Simulation summary

[PBEsol] tetragonal PbTi2SnS6 [P4/mmm, #123] (remark: doubtful: it includes the strain energy of another functional's geometry): formation energy = -0.8 eV/atom
[PBEsol] trigonal Cu2ScAlO4 [P-3m1, #164]: formation energy = -2.2 eV/atom